Calculated properties

When Al5Si [P-62m, #189] is calculated with rev-vdW-DF2, the density of states within about 0.2 eV of the Fermi energy is 0.468 states/eV per atom. When ordered Si1.5Ge0.5C3 [Cm, #8] is calculated with DFT-HSE06, the average volume per atom is 10 A^3/atom.